First-principles data

surface step Rh(CH2CHCH2)* + O* → Rh* + CH2CH(CH2)O* on the Rh(100) surface
functional: rev-vdW-DF2
remark: the saddle is only one stage's, and another may be higher; DFT didn't follow the whole path
TS Rh···C distance (bond cleavage): 3.51 Å
C-O bond length in the transition state (forming bond): 1.45 Å
ν‡ (magnitude of the imaginary frequency, fixed slab): 73 cm-1
net charge on the adsorbate at the saddle point (Bader partitioning): -0.65 e
zero-point energy correction to the forward activation energy: 0.08 eV